Simulation summary

Task: estimate the ωB97X-D3(BJ) result for the gas-phase abstraction MoCp2Cl2 + CH3 → MoCp2Cl + CH3Cl.
Answer: Mo-Cl distance (reacting bond in the first reactant) 2.44 Å, Mo-Cl Mayer bond order (reacting bond in the first reactant) 0.91 and Hirshfeld charge on the Mo in the first reactant 0.50 e

Task: estimate the ωB97X-D3(BJ) result for the transition state of the gas-phase protolysis Mo((CH3)3CN)2Cl2 + N2H4 → Mo((CH3)3CN)2(NH2NH)Cl + HCl (reaction step 2 of 2 on the singlet potential energy surface).
Answer: Mo-Cl distance (bond that the reaction breaks) 4.15 Å, Mo-Cl Mayer bond order (bond that the reaction breaks) 0.00, H-N distance (bond that the reaction breaks) 2.39 Å, H-N Mayer bond order (bond that the reaction breaks) 0.00, Mo-N distance (bond that the reaction forms) 2.02 Å and Mo-N Mayer bond order (bond that the reaction forms) 1.29

Task: estimate the ωB97X-D3(BJ) result for the product complex for the gas-phase protonolysis reaction MoH2Cl2 + H2 → MoH3Cl + HCl (total spin 1).
Answer: Mo-Cl distance (bond that the reaction breaks) 2.61 Å, Mo-Cl Mayer bond order (bond that the reaction breaks) 0.36, H-H distance (bond that the reaction breaks) 2.88 Å, H-H Mayer bond order (bond that the reaction breaks) 0.00, Mo-H distance (bond that the reaction forms) 1.68 Å and Mo-H Mayer bond order (bond that the reaction forms) 0.98

Q: What does ωB97X-D3(BJ) give for the metathesis reaction MoH3Cl + AlH3 → MoH4 + AlH2Cl in the gas phase?
A: The Mo-Cl distance (reacting bond in the first reactant) is 2.23 Å, the Mo-Cl Mayer bond order (reacting bond in the first reactant) is 1.09, the Hirshfeld charge on the Mo in the first reactant is 0.55 e, the Al-H distance (reacting bond in the second reactant) is 1.59 Å, the Al-H Mayer bond order (reacting bond in the second reactant) is 0.95 and the Hirshfeld charge on the Al in the second reactant is 0.49 e.

Task: estimate the ωB97X-D3(BJ) result for the metathesis reaction MoH2Cl2 + AlH3 → MoH3Cl + AlH2Cl in the gas phase.
Answer: Mo-Cl distance (reacting bond in the first reactant) 2.23 Å, Mo-Cl Mayer bond order (reacting bond in the first reactant) 1.09, Hirshfeld charge on the Mo in the first reactant 0.56 e, Al-H distance (reacting bond in the second reactant) 1.59 Å, Al-H Mayer bond order (reacting bond in the second reactant) 0.95 and Hirshfeld charge on the Al in the second reactant 0.49 e

Task: estimate the ωB97X-D3(BJ) result for the saddle point for the gas-phase Mo(CH3O)Cl4 + CH3OH → Mo(CH3O)2Cl3 + HCl protonolysis reaction (doublet pathway).
Answer: Mo-Cl distance (breaking bond) 2.69 Å, Mo-Cl Mayer bond order (breaking bond) 0.49, H-O distance (breaking bond) 1.40 Å, H-O Mayer bond order (breaking bond) 0.22, Mo-O distance (forming bond) 1.94 Å and Mo-O Mayer bond order (forming bond) 0.76

Q: What does ωB97X-D3(BJ) give for a gas-phase MoOCl3 + SiF2 → MoO(SiClF2)Cl2 insertion intermediate (multiplicity 2, with the old bond retained and the new bond formed)?
A: The Mo-Cl distance (bond that the reaction breaks) is 2.60 Å, the Mo-Cl Mayer bond order (bond that the reaction breaks) is 0.46, the Mo-Si distance (bond that the reaction forms) is 2.45 Å, the Mo-Si Mayer bond order (bond that the reaction forms) is 0.94, the Si-Cl distance (bond that the reaction forms) is 2.14 Å and the Si-Cl Mayer bond order (bond that the reaction forms) is 0.89.

Task: estimate the ωB97X-D3(BJ) result for the saddle point for the gas-phase MoO(NH2)2Cl2 + NH3 → MoO(NH2)3Cl + HCl protonolysis reaction (reaction step 1 of 2 on the singlet potential energy surface).
Answer: Mo-Cl distance (bond that the reaction breaks) 3.30 Å, Mo-Cl Mayer bond order (bond that the reaction breaks) 0.28, H-N distance (bond that the reaction breaks) 1.06 Å, H-N Mayer bond order (bond that the reaction breaks) 0.83, Mo-N distance (bond that the reaction forms) 2.19 Å and Mo-N Mayer bond order (bond that the reaction forms) 0.63